DFT results

aqueous cleavage of the Si-N bond of SiH(NH2)2-NHSiH3 (a cluster model of hydrogen-rich nitride or polysilazane) by F⁻, microsolvated by 3 extra waters, 1 mol/L etchant, associative route; r2SCAN-D4/SMD//B3LYP-D4 (remark: this method missed its lab check); relative Gibbs energy of the post-reaction complex (25 °C, separated reactants as zero): -8.4 kJ mol⁻¹
breaking of the In-O bond by aqueous F⁻ in indium silicate modeled as the cluster In(OH)₂(H₂O)-OSi(OH)₃, 3 added explicit waters, c(etchant) = 1 mol/L, via initial addition of the new group to the metal; ωB97M-V/C-PCM//B3LYP-D4 (remark: this method missed its lab check; includes the metal's uptake of water; the metal may hold too few waters; forms with a further bridge, which can be much lower, were left out); relative Gibbs energy of the post-reaction complex (25 °C, separated reactants as zero): -36.6 kJ mol⁻¹
the aqueous cleavage of the Si-O bond of Si(OH)F2-OSiH3 (a cluster model of SiO2) by water (helped by H2SO4), 3 further explicit waters, etchant at 1 mol/L, its parts already together, associative path; ωB97M-V/SMD//B3LYP-D4 (remark: this method missed its lab check); relative Gibbs energy of the post-reaction complex (25 °C, separated reactants as zero): 35.8 kJ mol⁻¹
the aqueous cleavage of the Hf-O bond of Hf(OH)3-OHf(OH)3 (a cluster model of HfO2) by HF2⁻, no further explicit waters, etchant at 1 mol/L, a path on which the metal first binds the new group; LC-ωPBE-D3(BJ)/SMD//B3LYP-D4 (remark: this method missed its lab check; includes the metal's uptake of water; the metal may hold too few waters; with so few waters the separated reactants lie too high, so the etchant seems too reactive; forms with a further bridge, which can be much lower, were left out); relative Gibbs energy of the post-reaction complex (25 °C, separated reactants as zero): -64.8 kJ mol⁻¹
H₃O⁺-assisted Si–O bond scission by HF in the tin silicate cluster Si(OH)₃-OSn(OH)₃ in water, 3 extra explicit H2O, [preassociated etchant] = 1 M, associative mechanism; r2SCAN-D4/SMD//B3LYP-D4 (remark: this method missed its lab check; includes the metal's uptake of water; the metal may hold too few waters; forms with a further bridge, which can be much lower, were left out); relative Gibbs energy of the post-reaction complex (25 °C, separated reactants as zero): -64.0 kJ mol⁻¹
reaction of the silicon oxynitride model cluster Si(OSiH₃)₂(NH₂)-NHSiH₃ with H₃PO₄ in water to break the Si–N bond, microsolvated by 3 extra waters, 1 mol/L etchant, associative route; ωB97M-V/C-PCM//B3LYP-D4 (remark: this method missed its lab check); relative Gibbs energy of the post-reaction complex (25 °C, separated reactants as zero): -23.0 kJ mol⁻¹
hydrolytic Si–N scission mediated by aqueous H₂SO₄ in a Si(OH)₃-N(SiH₃)₂ cluster representing silicon nitride, 3 extra explicit H2O, [preassociated etchant] = 1 M, associative mechanism; ωB97M-V/C-PCM//B3LYP-D4 (remark: this method missed its lab check); relative Gibbs energy of the post-reaction complex (25 °C, separated reactants as zero): 0.5 kJ mol⁻¹
Si–Si bond scission in Si(SiH₃)(OH)₂-SiH₃ (Si cluster model) by aqueous F⁻ in the presence of NH₄⁺, 3 extra explicit H2O, [preassociated etchant] = 1 M, associative mechanism; ωB97M-V/SMD//B3LYP-D4 (remark: this method missed its lab check); relative Gibbs energy of the post-reaction complex (25 °C, separated reactants as zero): -92.4 kJ mol⁻¹
the aqueous cleavage of the Si-N bond of SiF3-NHSiH3 (a cluster model of silicon nitride) by water (helped by NH3), 3 further explicit waters, etchant at 1 mol/L, associative path; ωB97M-V/C-PCM//B3LYP-D4 (remark: this method missed its lab check); relative Gibbs energy of the post-reaction complex (25 °C, separated reactants as zero): -61.1 kJ mol⁻¹
aqueous cleavage of the Si-O bond of SiF3-OSi(CH3)3 (a cluster model of a silylated oxide or low-k film) by HF, microsolvated by 3 extra waters, 1 mol/L etchant, associative route; PBE0-D3(BJ)/SMD//B3LYP-D4 (remark: this method missed its lab check); relative Gibbs energy of the post-reaction complex (25 °C, separated reactants as zero): 18.1 kJ mol⁻¹
aqueous-phase HF attack that cleaves the In–O bond of the In-silicate model cluster In(OH)₂(H₂O)-OSi(OH)₃, 3 added explicit waters, c(etchant) = 1 mol/L, via initial addition of the new group to the metal; ωB97M-V/SMD//B3LYP-D4 (remark: this method missed its lab check; includes the metal's uptake of water; the metal may hold too few waters; forms with a further bridge, which can be much lower, were left out); relative Gibbs energy of the post-reaction complex (25 °C, separated reactants as zero): -35.0 kJ mol⁻¹
HF₂⁻-induced splitting of the Si–N bond of the water-solvated silicon nitride cluster Si(OH)₃-N(SiH₃)₂, microsolvated by 3 extra waters, 1 mol/L etchant, associative route; r2SCAN-D4/SMD//B3LYP-D4 (remark: this method missed its lab check); relative Gibbs energy of the post-reaction complex (25 °C, separated reactants as zero): -41.1 kJ mol⁻¹
OH⁻-induced splitting of the Si–N bond of the water-solvated silicon nitride cluster Si(OH)₃-NHSiF₃, microsolvated by 3 extra waters, 1 mol/L etchant, associative route; r2SCAN-D4/SMD//B3LYP-D4 (remark: this method missed its lab check); relative Gibbs energy of the post-reaction complex (25 °C, separated reactants as zero): -43.4 kJ mol⁻¹
aqueous H₃PO₄ etch reaction that breaks the Al-O bond of [Al(OH)₃-OSi(OH)₃]⁻ (Al-silicate model cluster), 3 added explicit waters, c(etchant) = 1 mol/L, via initial addition of the new group to the metal; ωB97M-V/SMD//B3LYP-D4 (remark: this method missed its lab check; includes the metal's uptake of water; the metal may hold too few waters; forms with a further bridge, which can be much lower, were left out); relative Gibbs energy of the post-reaction complex (25 °C, separated reactants as zero): -15.8 kJ mol⁻¹
the aqueous cleavage of the Si-N bond of Si(NH2)(OH)2-NHSiH3 (a cluster model of silicon nitride) by HF2⁻, 3 further explicit waters, etchant at 1 mol/L, associative path; PBE0-D3(BJ)/SMD//B3LYP-D4 (remark: this method missed its lab check); relative Gibbs energy of the post-reaction complex (25 °C, separated reactants as zero): -41.1 kJ mol⁻¹
splitting of the Si(OH)-Si surface dimer at its Si-Si bond by HF₂⁻ dissolved in water, on a nine-atom Si(100) cage with added H termination that models silicon, microsolvated by 3 extra waters, 1 mol/L etchant, associative route; ωB97M-V/SMD//B3LYP-D4 (remark: this method missed its lab check); relative Gibbs energy of the post-reaction complex (25 °C, separated reactants as zero): -78.6 kJ mol⁻¹